First-principles data

Formula, Symmetry, Functional, Result
SrPd2Ag10, #69, DFT (r2SCAN), nearest neighbours (Pd–Ag) 2.73 Å; nearest neighbours (Ag–Ag) 2.75 Å; nearest neighbours (Sr–Ag) 3.32 Å
Ti4InGeC2, #187, DFT (r2SCAN), nearest neighbours (Ti–C) 2.11 Å; nearest neighbours (Ti–Ge) 2.75 Å; nearest neighbours (Ti–In) 3.01 Å
Na3PuV2Se6, #12, DFT (r2SCAN), nearest neighbours (V–Se) 2.63 Å; nearest neighbours (Pu–Se) 2.83 Å; nearest neighbours (Na–Se) 2.87 Å
Zn2InSiAs4, #121, DFT (r2SCAN), nearest neighbours (Si–As) 2.37 Å; nearest neighbours (Zn–As) 2.45 Å; nearest neighbours (In–As) 2.63 Å
Ta2VMn3, #123, DFT (r2SCAN), nearest neighbours (V–Mn) 2.53 Å; nearest neighbours (Ta–Mn) 2.61 Å
Sc2ZrPdO, #123, DFT (r2SCAN), nearest neighbours (Sc–O) 2.16 Å; nearest neighbours (Zr–O) 2.22 Å; nearest neighbours (Zr–Pd) 3.05 Å
ScPd3Ge2, #12, DFT (r2SCAN), nearest neighbours (Pd–Ge) 2.40 Å; nearest neighbours (Sc–Pd) 2.89 Å; nearest neighbours (Sc–Ge) 2.93 Å
KSnI2Br, P21/m, r²SCAN+rVV10, nearest neighbours (Sn–Br) 2.70 Å; nearest neighbours (Sn–I) 3.03 Å; nearest neighbours (K–Br) 3.25 Å
Ag14ZnIn, Amm2, DFT (r2SCAN), nearest neighbours (Ag–Ag) 2.87 Å; nearest neighbours (Ag–In) 2.88 Å; nearest neighbours (Ag–Zn) 2.88 Å
TmPd2In, #225, DFT (r2SCAN), nearest neighbours (Pd–In) 2.89 Å; nearest neighbours (Tm–Pd) 2.89 Å
VMo5Si2, P-4m2, DFT (r2SCAN), nearest neighbours (V–Mo) 2.40 Å; nearest neighbours (Mo–Mo) 2.43 Å; nearest neighbours (Mo–Si) 2.67 Å
Ni8As2P, #71, DFT (r2SCAN), nearest neighbours (Ni–P) 2.25 Å; nearest neighbours (Ni–As) 2.30 Å
Fr4As2S5, Cm, r²SCAN+rVV10, nearest neighbours (As–S) 2.22 Å; nearest neighbours (Fr–S) 3.42 Å
Zr4Fe2In5, #10, DFT (r2SCAN), nearest neighbours (Fe–Fe) 2.53 Å; nearest neighbours (Zr–Fe) 2.61 Å; nearest neighbours (Fe–In) 2.81 Å; nearest neighbours (In–In) 2.98 Å
Sr2MgAg7, #115, DFT (r2SCAN), nearest neighbours (Ag–Ag) 2.73 Å; nearest neighbours (Mg–Ag) 2.81 Å; nearest neighbours (Sr–Ag) 3.30 Å
Y2AlTe, Cmcm, r²SCAN+rVV10, nearest neighbours (Al–Al) 2.71 Å; nearest neighbours (Y–Te) 3.07 Å; nearest neighbours (Y–Al) 3.09 Å
Pd3PtAs8, R-3, DFT (r2SCAN), nearest neighbours (As–As) 2.42 Å; nearest neighbours (Pd–As) 2.51 Å; nearest neighbours (Pt–As) 2.51 Å
YAg2Zn10, #69, DFT (r2SCAN), nearest neighbours (Zn–Zn) 2.56 Å; nearest neighbours (Ag–Zn) 2.64 Å; nearest neighbours (Y–Zn) 3.14 Å
Au2Sb3, R-3m, DFT (r2SCAN), nearest neighbours (Au–Sb) 2.84 Å
SrCaAg, #62, DFT (r2SCAN), nearest neighbours (Ca–Ag) 3.16 Å; nearest neighbours (Sr–Ag) 3.50 Å
C5H5N9, #2, r²SCAN+rVV10, nearest neighbours (H–N) 1.01 Å; nearest neighbours (C–H) 1.09 Å; nearest neighbours (N–N) 1.13 Å; nearest neighbours (C–N) 1.33 Å; nearest neighbours (C–C) 1.40 Å
W2BeB, Amm2, DFT (r2SCAN), nearest neighbours (Be–B) 1.94 Å; nearest neighbours (W–B) 2.35 Å; nearest neighbours (W–Be) 2.36 Å
Ba3Pd2Ag4, #12, DFT (r2SCAN), nearest neighbours (Pd–Ag) 2.73 Å; nearest neighbours (Ba–Pd) 3.41 Å; nearest neighbours (Ba–Ag) 3.44 Å
MgAg14Sb, #38, DFT (r2SCAN), nearest neighbours (Ag–Ag) 2.87 Å; nearest neighbours (Ag–Sb) 2.92 Å; nearest neighbours (Mg–Ag) 2.93 Å
SrCaPt2Sn4, Amm2, DFT (r2SCAN), nearest neighbours (Pt–Sn) 2.76 Å; nearest neighbours (Ca–Pt) 3.13 Å; nearest neighbours (Sr–Pt) 3.15 Å
Zr2(AsO4)2(SO4), #9, DFT (r2SCAN), nearest neighbours (S–O) 1.47 Å; nearest neighbours (As–O) 1.67 Å; nearest neighbours (Zr–O) 2.01 Å
RbNiCr2O8, P-3, r²SCAN+U, nearest neighbours (Cr–O) 1.60 Å; nearest neighbours (Ni–O) 1.93 Å; nearest neighbours (Rb–O) 3.00 Å
Zr6ZnS2, #58, DFT (r2SCAN), nearest neighbours (Zr–S) 2.62 Å; nearest neighbours (Zr–Zn) 2.74 Å
KTlMnF6, P-31c, r²SCAN+U, nearest neighbours (Mn–F) 2.13 Å; nearest neighbours (Tl–F) 2.18 Å; nearest neighbours (K–F) 2.67 Å
TaFe2Ru, F-43m, DFT (r2SCAN), nearest neighbours (Fe–Fe) 2.61 Å; nearest neighbours (Ta–Fe) 2.61 Å; nearest neighbours (Ta–Ru) 2.61 Å
K4FeSe4, #137, r²SCAN+rVV10, nearest neighbours (Fe–Se) 2.33 Å; nearest neighbours (K–Se) 3.32 Å
Sc2RuGa, #123, DFT (r2SCAN), nearest neighbours (Sc–Ru) 2.77 Å; nearest neighbours (Sc–Ga) 2.90 Å